{"compound": "AlBNP", "space_group": "I212121", "method": "r²SCAN+D3(BJ)", "energy of mixing from AlBN2 and AlBP2 in the P-4m2 structure [meV/atom]": 222.6}